Calculations on 1T'-TaTe2 with r2SCAN+rVV10 yield a charge-current spin polarization Pj (majority spin positive) of 0.00 %, a vF (rms) of 3.97 10⁵ m/s, a ħω_p (minimum over directions) of 1.40 eV, a ρ0λ of 39.7 10⁻¹⁶ Ω m², a best-axis ρλ product of 19.3 10⁻¹⁶ Ω m² and a ρ0λ along the worst transport axis of 88.5 10⁻¹⁶ Ω m². Calculations on Ba2SrTeO6 (C2/m) with HSE yield a calculated minimum direct band gap of 5.35 eV. Calculations on Pm4HgS2 (Cmcm, orthorhombic) with r2SCAN+rVV10 yield a shear elastic modulus of 31 GPa and a Young's modulus (Y) of 82 GPa. With an independent-particle absorption spectrum (r2SCAN+rVV10, shifted to HSE06's gap), we obtain for chalcostibite CuSbS2 (Pnma, orthorhombic) a theoretical maximum solar cell efficiency for a film 30 nm thick of 12.6 %, a calculated absorption onset relative to the band gap of 0.11 eV, an optical birefringence at 589 nm of 0.211 and a refractive index at 589 nm of 4.05. Calculations on NbMoGaC (P-3m1, trigonal) with r²SCAN yield an average volume per atom of 13.8 Å³ per atom. Calculations on scheelite-type ZrSiO4 with r²SCAN yield a formation energy of -3.35 eV atom⁻¹. As measured, ZrSiO4 (phase not stated) has a formation enthalpy of -2036 kJ/mol, or -3.517 eV/atom (298 K). With HSEsol, we obtain for Al2SnO4 (Ama2, orthorhombic) a net spin moment of 0.00 μB/atom. Calculations on Mn2Co4GaGe (R-3m, rhombohedral) with r2SCAN+DMFT at 600 K with a fixed double counting, paramagnetic, with an assumed rate for phonons yield a ρ(T = 600 K) calculated within DMFT of 190.9 μΩ·cm and a paramagnetic DMFT Seebeck coefficient at 600 K of -9 μV/K. With HSEsol, we obtain for Zn2TeS (Cm) an electronic part of the relative permittivity (εel) of 6.48, a frequency of the softest optical mode at the Brillouin-zone center of 49 cm-1 and a highest Γ-point phonon frequency including LO–TO splitting of 332 cm-1. With Meep, on r2SCAN, we obtain for KPt2 (Fd-3m, cubic) a WGP ER (λ = 365 nm) of 17.4 dB and a wire-grid polarizer transmittance at 365 nm of 62 %. Calculations on Lu2Sn2O7 (Fd-3m) with HSE yield a net spin moment of 0.00 μB/atom. Calculations on ScHf6N (C2/c) with r2SCAN, from the optical spectrum yield a Drude plasma energy ħω_p of 2.10 eV. With r²SCAN, we obtain for LiLuO2 (I41/amd, tetragonal) a calculated energy band gap of 4.62 eV. With r²SCAN, we obtain for Sb2Se2S (R-3m, rhombohedral) a shear elastic modulus of 16 GPa and a Young's modulus (Y) of 40 GPa. With GGA-PBEsol, we obtain for the (201) face of CaAuGa (Pnma, orthorhombic) an electron work function of 3.36 eV. With PBEsol with the coupling to phonons, we obtain for Rh3In2S2 (R-3m) a γ of 11.80 mJ/(mol K²).